Compound, Space group, Functional, Result
intermetallic ZrCoNi2, P4/mmm, r2SCAN, "abs. cross section per particle volume (small sphere in water, 400–700 nm) 7.8 μm²/μm³; abs. cross section per particle volume (small sphere in water, 700–1350 nm) 2.4 μm²/μm³"
C22H36N4O12, P-1, r2SCAN+rVV10, mean Bader atomic volume of carbon 8.4 Å³; mean Bader atomic volume of hydrogen 5.0 Å³; mean Bader atomic volume of oxygen 17.4 Å³; mean Bader atomic volume of nitrogen 9.8 Å³